At the HSE level, a W atom occupying an Al lattice site (WAl) in wurtzite AlN (P6₃mc, #186) shows a highest stable charge of 3 e and a lowest stable charge of -2 e.

At the rev-vdW-DF2//r2SCAN+rVV10 level, the etch step H2O2(g) → H2O (near the surface, with no covalent bond to it) + O (on its neighbour Si and the site's own Si), with the surface's Si-Si (the named bond) parted (the first reaction of H2O2 near the Si-Si back bond of (*Si)2Si(OH)2; once the site has reacted with 1 H2O) on Si(111) with every top Si atom bearing a single H (1.15 nm² slab cell) (remark: r2SCAN+rVV10 missed its lab check on barriers; another bond may react more easily) shows an activation barrier (from the adsorbed state) of 0.59 eV, a transition-state energy (relative to the separated reactants) of 0.08 eV and a reverse barrier of 5.28 eV.

At the r2SCAN+rVV10//rev-vdW-DF2 level, the reaction Mo(N(CH3)2)4(g) + 2/3 Si3H8(g) → MoSi2(s) + 4 CH3NCH2(g) + 14/3 H2(g) (remark: this method missed its lab check, putting depositions too far uphill) shows an electronic reaction energy of 1.76 eV, a reaction free energy with each gas at 1 bar (200 °C) of -3.34 eV, a reaction free energy with each gas at 1 bar (300 °C) of -4.24 eV and a reaction free energy with each gas at 1 bar (400 °C) of -5.15 eV.

According to r²SCAN, an O atom (bonded to 4 In at 2.06 to 2.24 Å) in In-Ga-Zn oxide (amorphous, 4:1:1 metal atomic ratio) (no defects, quench #1) (remark: such values missed their lab check; a learned potential made the glass) has a quadrupole coupling C_Q of ¹⁷O of 2.08 MHz and a field-gradient asymmetry η of 0.88.

According to rev-vdW-DF2, the decomposition of surface-bound SiFN(CH₃)₂ to surface-bound N(CH₃)₂ and SiF on silicon-terminated NiSi₂(111) (remark: this method missed its lab check) has an activation barrier from the adsorbed reactant of 0.51 eV.

At the r2SCAN+rVV10 level, a vacuum-separated HfO₂ (100) slab containing 6 cation planes and constructed from the antipolar orthorhombic structure (space group Pbca) (indexed with a = 10.0 Å, b = 5.2 Å, c = 5.0 Å, 2 × (O → 2 F) per 26 Å² surface cell on each side) (remark: not checked against measurements) shows a spacing between cation layers 1 and 2 (counted from the surface, mean of both faces) of 2.536 Å, a spacing between cation layers 2 and 3 (counted from the surface, mean of both faces) of 2.661 Å and a spacing between cation layers 3 and 4 (counted from the surface, mean of both faces) of 2.336 Å.

According to PBE0-D3(BJ) on r2SCAN+rVV10 geometries, the reaction Si-O + HCl → Si-Cl + H-O of one molecule with one Si-O bond in phosphosilicate glass with one P to eight Si (modelled as Si32P4O74) (lowest found in a search over such bonds) (remark: the same calculation in r2SCAN+rVV10 missed its lab check on reaction energies; the glass is a bond-switching model) has a reaction energy (from the free gas and the empty glass, negative if favourable) of -0.26 eV.

According to HSE06 (partly with r2SCAN force constants) + T-matrix and Boltzmann transport, Hf on Si's site in β-Si3N4 (P63/m) (neutral, 1e20 defects/cm³, averaged over directions) (remark: the same calculation in r2SCAN missed its lab check; this method makes the pure crystal's conductivity far too high; a defect's relative effect may be much too large) has a reduction of the lattice thermal conductivity at 300 K of 73 %.

According to scalar-relativistic LDA, a pair of neutral As and La atoms in vacuum (lowest-energy state found, separate α and β spatial orbitals) (remark: unlike r2SCAN's) has a net number of unpaired spins (1.5 Å apart) of 0.00.

At the LAK + Boltzmann transport with a constant mean free path level, Ca₅Au₃ (I4/mcm, #140) (r²SCAN geometry) (remark: not checked against measurements) shows a transverse orbital magnetoresistance Δρ/ρ (averaged over three axes, with field times mean free path at 100 T nm) of 6.7 %, a transverse orbital magnetoresistance Δρ/ρ (averaged over three axes, with field times mean free path at 1000 T nm) of 110 %, a longitudinal orbital magnetoresistance Δρ/ρ (averaged over three axes, with field times mean free path at 100 T nm) of 3.7 % and a longitudinal orbital magnetoresistance Δρ/ρ (averaged over three axes, with field times mean free path at 1000 T nm) of 44 %.

At the optB88-vdW//rev-vdW-DF2 level, Ta((CH3)3CN)(N(CH3)2)2(NH) adsorbed on N-terminated ε-TaN(10-11) (remark: the same calculation in rev-vdW-DF2 missed its lab check) shows a formation energy (against Ta(s), CH4(g), NH3(g) and H2(g)) of 0.63 eV.

At the CCSD(T)//PBE0-D3(BJ) level, the gas-phase reaction Al(iPr)3 → Al(iPr)2 + iPr (remark: not checked against measurements) shows a bond dissociation enthalpy at 298 K of 297.8 kJ/mol.

According to PBEsol on r2SCAN+rVV10 geometries, a free-standing (100) film of 6 cation layers cut from polar orthorhombic (Pca21) ZrO2 (polar axis c, with 1 HF taken up on each face per 26 Å² cell) (remark: not checked against measurements; sensitive to the arrangement of H) has a magnitude of the difference between its faces' vacuum levels of 0.00 eV.

According to harmonic transition-state theory on optB88-vdW//rev-vdW-DF2, the reaction Ti(N(CH3)2)2Cl2* + H* → Ti(N(CH3)2)2Cl* + HCl* on Al-terminated γ-TiAl(110) (remark: the same calculation in rev-vdW-DF2 missed its lab check on barriers) has a log10 of the forward rate constant in s⁻¹ (200 °C, per site at unit coverages) of -11.7, a log10 of the forward rate constant in s⁻¹ (300 °C, per site at unit coverages) of -7.2, a log10 of the forward rate constant in s⁻¹ (400 °C, per site at unit coverages) of -4.1 and a log10 of the backward rate constant in s⁻¹ (300 °C, per site at unit coverages) of 6.3.

According to r2SCAN+rVV10, phenol adsorbed on TiN (100), bare (in-plane cell area 1.16 nm²) has a change in the cell's dipole moment on adsorption (positive if its positive end points outward) of 0.10 e Å, a change in work function on adsorption of -0.17 eV, a zero-point correction to the adsorption energy of 0.01 eV and a harmonic entropy of adsorption (250 °C, 1 bar) of -175 J/(mol K).

According to rev-vdW-DF2//r2SCAN+rVV10, the reaction C4H10O3P* + H* → BuPO3H2 at a full inhibitor layer of butylphosphonic acid (bound by BuPO3H2 + OH* → PC4H10O3* + H2O; 3.4 per nm²) on amorphous SiO2 with 4.1 OH per nm² (1.45 nm² cell) (remark: r2SCAN+rVV10 missed its lab check on layers' densities and losses; one patch of a glass that a learned potential made; other bonds change too; the slab has a lower form) has a reaction energy (to the adsorbed products) of 0.87 eV, a reaction energy (to the separated products) of 3.46 eV and a desorption energy of the gaseous product of 2.59 eV.

According to HSE06 on r2SCAN geometries, an O atom (bonded to 2 Ga and 1 Zn; 3.66 Å from the defect) at interstitial H (charge -1; as H on metal; nearest metals Ga at 1.6 Å, Zn at 2.4 Å, Ga at 3.0 Å, Ga at 3.2 Å and Zn at 3.3 Å) in gallium zinc oxide (amorphous, 1 Ga per 1 Zn) (remark: such values missed their lab check; a learned potential made the glass; usually not the lowest form at this charge) has a quadrupole coupling C_Q of ¹⁷O of 6.10 MHz.

At the optB88-vdW//r2SCAN+rVV10 level, the reaction F* + MoOCl4 → MoOFCl4* (bound by one of its O in the place of that F) on fluorine-functionalized amorphous Al₂O₃ at a coverage of 7.2 F/nm² (in-plane cell area 1.11 nm²) (remark: r2SCAN+rVV10 missed its lab check on barriers; one patch of a glass that a learned potential made; the slab has a lower form) shows a transition-state energy (relative to the separated reactants) of -0.25 eV.

At the B2GP-PLYP-D3(BJ)//ωB97X-D3(BJ) level, the gas-phase dissociative ionization e⁻ + MoCpCl(CO)3 → MoCl(CO)3 + Cp⁺ + 2 e⁻ (remark: not checked against measurements) shows a thermochemical threshold energy at 0 K of 11.84 eV.

According to scalar-relativistic r2SCAN, a pair of neutral Sc and Sr atoms in vacuum (lowest-energy state found, separate α and β spatial orbitals) has a net number of unpaired spins (2.2 Å apart) of 3 and a net number of unpaired spins (2.4 Å apart) of 3.

At the HSE06 on r2SCAN geometries level, an In atom (bonded to 5 O; 3.21 Å from the defect) at an O vacancy (charge +2; the missing O was bonded to 2 In and 1 Ga; nearest metals In at 2.1 Å, Ga at 2.5 Å, In at 2.6 Å, In at 3.2 Å and In at 3.3 Å) in indium gallium oxide (amorphous, 1 In per 1 Ga) (remark: such values missed their lab check, which had only other elements; a learned potential made the glass; includes a lasting rearrangement of the glass) shows a quadrupole coupling C_Q of ¹¹⁵In of 278 MHz.

According to r²SCAN, the 12 O atoms (those within 4 Å of the defect) at interstitial H (charge -1; as H on metal; nearest metals In at 2.0 Å, In at 2.0 Å, In at 2.6 Å, In at 2.8 Å and In at 3.4 Å) in amorphous form of In₂O₃ (remark: not checked against measurements; a learned potential made the glass; usually not the lowest form at this charge; without the cell's charged background, about 0.2 eV higher per unit of positive charge) has a mean initial-state O 1s binding-energy shift (relative to the same atoms without the defect) of -0.04 eV.

At the rev-vdW-DF2 level, pseudomorphic Ni on Cu(111) (remark: the same calculation in r2SCAN+rVV10 missed its lab check on wetting; the program warned about an electronic state) shows a binding energy per atom of the first monolayer against free atoms (positive if bound) of 4.62 eV.

At the r2SCAN on PBEsol geometries level, a random distribution of Si on the Rh sublattice of Rh (Fm-3m, #225) (12.0 for every 100 atomic sites of the perfect crystal) shows a rough share of the projected density of states at the Fermi level (on Rh) of 100 % and a rough share of the projected density of states at the Fermi level (on Si) of 0.0 %.